Computed values

- gaseous WO2H⁺, singlet, cation of: hydridodioxotungsten: ωB97X-D3(BJ) harmonic normal-mode frequency no. 1 of 6 counted from the lowest 403 1/cm, harmonic normal-mode frequency no. 2 of 6 counted from the lowest 613 1/cm, harmonic normal-mode frequency no. 3 of 6 counted from the lowest 745 1/cm, harmonic normal-mode frequency no. 4 of 6 counted from the lowest 1089 1/cm, harmonic normal-mode frequency no. 5 of 6 counted from the lowest 1156 1/cm, harmonic normal-mode frequency no. 6 of 6 counted from the lowest 2141 1/cm
- tetragonal TiAl [P4/mmm], O in an interstitial position, most stable position, O coordination: 1 Al + 4 Ti, O precursor: H2O, by-product: H2: r2SCAN+rVV10 on rescaled r2SCAN geometries (remark: not checked against measurements; run without spin, though r2SCAN would give the crystal moments) solution energy E_sol excluding zero-point energy -1.29 eV, impurity solution energy after r2SCAN zero-point correction -1.51 eV
- otherwise H-covered Ge(110), reaction H2S(g) → SH* + H* (dissociative adsorption) at two bonded surface atoms (bare Ge and bare Ge), 1.36 nm² cell: r2SCAN+rVV10 S-Ge bond length of the newly formed bond in the product 2.26 angstrom, H-Ge bond length of the newly formed bond in the product 1.54 angstrom
- bare Mo(110), reaction pyridine → C5H4N* + H* (by C-H scission), 1.12 nm² cell, gas at 10 Pa: transition-state theory on r2SCAN+rVV10 (remark: this method missed its lab check on sticking probabilities) k_B T² d ln k/dT for the reaction from the adsorbed state at 250 °C 0.71 eV, log10 of the first-order pre-exponential factor for reaction of the adsorbed species in s⁻¹ at 250 °C 13.4, log10 of the rate constant from the adsorbed state in s⁻¹ at 250 °C 6.6, log10 of the rate constant of the reverse reaction in s⁻¹ at 250 °C 4.5, log10 of the reaction probability at 250 °C 0.0
- hexagonal GaN [P63mc], 1/3[-12-10](10-10) slip, slip plane between atomic planes 1.84 Å apart, n = 2×10²⁰ cm⁻³: r2SCAN magnitude of the slip displacement vector 3.184 angstrom
- amorphous In-Ga-Zn oxide (In:Ga:Zn = 1:1:2), Zn atom (bonded to 4 O; 3.69 Å from the defect) at an O vacancy (charge 0; the missing O was bonded to 2 Ga and 1 Zn; nearest metals Ga at 1.5 Å, Ga at 1.8 Å, Ga at 3.2 Å, Zn at 3.3 Å and Zn at 3.4 Å): LAK on r2SCAN geometries (remark: such values missed their lab check; a learned potential made the glass; includes a lasting rearrangement of the glass) ⁶⁷Zn quadrupolar coupling constant C_Q -18.3 MHz
- SiOCH, modeled as methylated amorphous SiO2 with 2.8 Si-CH3 and 1.4 OH per nm², dicarbonyl(cyclopentadienyl)(ethyl)ruthenium adsorbed on a full inhibitor layer of bis(dimethylamino)dimethylsilane (bound by SiMe2(NMe2)2 + H* → SiC4H12N* + C2H7N; 0.7 per nm²), lateral cell area: 1.45 nm²: transition-state theory on r2SCAN+rVV10 (remark: not checked against measurements; one patch of a glass that a learned potential made; the slab may have a lower form; with estimated vibrations) activation energy for molecular desorption from the Arrhenius equation at 250 °C 0.54 eV, log10 of the attempt frequency for molecular desorption in s⁻¹ at 250 °C 17.9, log10 of the rate constant for non-dissociative desorption in s⁻¹ at 150 °C 11.4, log10 of the rate constant for non-dissociative desorption in s⁻¹ at 250 °C 12.7
- gas-phase oxidative addition of H2 to Rh(CH2CHCH2)(CO)2 to form RhH2(CH2CHCH2)(CO)2: PW6B95-D3(BJ)//ωB97X-D3(BJ) (remark: the same calculation in ωB97M-V missed its lab check on activation energies) ΔH_TS (298 K, singlet, step 1 of 2, vs. separated reactants) 43.9 kJ mol⁻¹
- single gas-phase pair of neutral Ar and W atoms, lowest-energy electronic solution found, head-on encounter, energy as E_CM: scalar-relativistic r2SCAN (remark: not checked against measurements; lacks spin-orbit coupling, which matters here) closest-approach distance at 1 eV 2.321 angstrom, closest-approach distance at 3 eV 1.996 angstrom, closest-approach distance at 10 eV 1.660 angstrom, closest-approach distance at 30 eV 1.383 angstrom, closest-approach distance at 100 eV 1.083 angstrom
- beta-Si3N4 [P63/m], C atom occupying a Si lattice site adjacent to a missing Si atom, charge 0, spin 1, about C1 symmetry, nucleus: Si with 4 N at 1.70 to 1.80 Å, 1.7 Å from the atom with the most spin: r2SCAN on HSE06 geometries (remark: the ground state is unsure) spin density integrated over the atom's Voronoi cell 0.000 electrons
- low-density amorphous structure of InGaZnO4 at 4.75 grams per cubic centimetre, Zn atom (neighbours O at 1.89, 1.93 and 2.01 Å; H at 1.72 Å; nearest metal Ga at 2.90 Å; 1.72 Å from the defect) at interstitial H (charge -1; as H on metal; nearest metals Zn at 1.7 Å, In at 2.2 Å, In at 2.2 Å, Ga at 2.9 Å and In at 3.3 Å): HSE06 on r2SCAN geometries (remark: such values missed their lab check; a learned potential made the glass; usually not the lowest form at this charge; includes a lasting rearrangement of the glass) ⁶⁷Zn quadrupolar coupling constant C_Q -18.9 MHz, asymmetry parameter η of the electric field gradient tensor 0.46
- CH3N(CH3)CHC(CH3)(O)O(ads) on Cu(111): rev-vdW-DF2 (remark: this method missed its lab check) formation energy w.r.t. CH4(g) + NH3(g) + H2O(g) + H2(g) 5.71 eV